Calculated properties

| crystal | case | theory | remark | result |
|---|---|---|---|---|
| Σ9 (111)/(-1-15) asymmetric tilt CSL boundary about the [1-10] axis in fcc Al | - | DFT-PBEsol | not checked against measurements | separation work 1.66 J/m² |
| the (10-11)[1-210] symmetric tilt grain boundary in hcp Ti | - | DFT (r2SCAN) | not checked against measurements; r2SCAN puts another bulk phase lower | separation work 3.79 J/m² |
| Σ75 (7-51)[11-2] symmetric tilt grain boundary in rock-salt TiC | - | DFT-PBEsol | not checked against measurements | separation work 4.09 J/m² |
| interface between Al- and Al2-terminated θ-CuAl2(110) slabs with 14.7 interfacial O atoms per nm² | listed from the bottom up, close-packed rows parallel | DFT-PBEsol | the same calculation in r2SCAN missed its lab check; an idealized interface; the parted faces rebuild; a lower structure may exist | smallest work of separation among the possible fracture planes 1.53 J/m² |
| the Σ3 (22-1)/(001)[1-10] asymmetric tilt grain boundary in bcc Mo | - | RPBE | not checked against measurements | separation work 4.63 J/m² |
| the hcp Ru(0001) / 45.6 O atoms per nm² / hcp Ru(0001) junction | listed from the bottom up, close-packed rows parallel | RPBE | the same calculation in r2SCAN missed its lab check; an idealized interface; the parted faces rebuild; a small or negative work is unsure; a lower structure may exist | smallest work of separation among the possible fracture planes 0.10 J/m² |
| Σ17(334)[1-10] STGB in bcc Ta | - | DFT-PBEsol | not checked against measurements; a lower structure may exist; may depend on the cell's size | separation work 4.62 J/m² |
| Σ = 3 (110)/(114) asymmetrical tilt boundary about [1-10] in germanium with the diamond cubic structure | - | DFT-PBEsol | not checked against measurements; may depend on the cell's size | separation work 1.74 J/m² |
| (11-21) twin boundary in TaN with the WC structure | - | DFT-PBEsol | not checked against measurements | separation work 4.93 J/m² |
| the Σ5 (430)/(100)[001] asymmetric tilt grain boundary in fluorite CoSi2 | - | DFT-PBEsol | not checked against measurements; may include another fault beside the boundary; a lower structure may exist | separation work 3.38 J/m² |
| the (110) twin boundary in MnP-type NiSi | - | RPBE | not checked against measurements | separation work 2.59 J/m² |
| Σ9 (221) twin boundary in B20 CoSi | - | RPBE | not checked against measurements | separation work 3.16 J/m² |
| the Σ83 (735)[11-2] symmetric tilt grain boundary in rock-salt TiN | - | DFT (r2SCAN) | not checked against measurements | separation work 3.09 J/m² |
| the Σ5 (430)/(100)[001] asymmetric tilt grain boundary in CsCl-type IrAl | - | DFT (r2SCAN) | not checked against measurements | separation work 3.44 J/m² |
| the Σ57 (445)[1-10] symmetric tilt grain boundary in fcc Cu | - | DFT-PBEsol | not checked against measurements; a lower structure may exist; the cut leaves faces that lie above the crystal's plain ones; may depend on the cell's size | separation work 3.10 J/m² |
| Σ9 (114)[1-10] symmetric tilt boundary in fcc Rh | - | RPBE | not checked against measurements | separation work 3.47 J/m² |
| the (305)[010] symmetric tilt grain boundary in C11b MoSi2 | - | DFT-PBEsol | not checked against measurements; a lower structure may exist | separation work 3.60 J/m² |
| Σ37 (610)[001] symmetric tilt grain boundary in CsCl-type RuAl | - | RPBE | not checked against measurements | separation work 3.51 J/m² |
| Σ11 (110) twist grain boundary in bcc W | - | DFT-PBEsol | not checked against measurements | separation work 5.77 J/m² |
| the Σ39 (111) twist grain boundary in fcc Ir | - | RPBE | not checked against measurements | separation work 3.37 J/m² |
| (30-34) boundary between twin-related grains of WC in the WC crystal structure | - | RPBE | not checked against measurements; a lower structure may exist | separation work 4.50 J/m² |
| D023 Al3Zr(114) / 7.7 O atoms per nm² / D023 Al3Zr(114) junction | listed from the bottom up, close-packed rows parallel, the two leads aligned | DFT-PBEsol | the same calculation in r2SCAN missed its lab check; an idealized interface; the parted faces rebuild | smallest work of separation among the possible fracture planes 1.77 J/m² |
| Σ27 (115)[1-10] symmetric tilt grain boundary in rock-salt MgO | - | hybrid DFT (HSE06) | not checked against measurements | separation work 1.28 J/m² |
| Σ21 (4-21)[11-2] symmetric tilt grain boundary in rock-salt HfN | - | DFT-PBEsol | not checked against measurements | separation work 3.02 J/m² |